DFT results

| Compound | Case | Method | Remark | net Rh gain per ALD cycle at a substrate temperature of 400 °C [atoms/nm²] |
|---|---|---|---|---|
| thermal ALD cycle RhCl₃ / purge / Zn(C₂H₅)₂ / purge for Rh on Rh(111) | doses: 10 Pa for 2 s then 100 Pa for 10 s, with 5 s purges | a mean-field microkinetic model on optB88-vdW//rev-vdW-DF2 (worse than guessing on published processes) | this model missed its lab check; saturation is unsure, as dense layers rebuild the surface; unlimited, CVD-like growth from an endless supply of gas, with solid C favoured | 29 |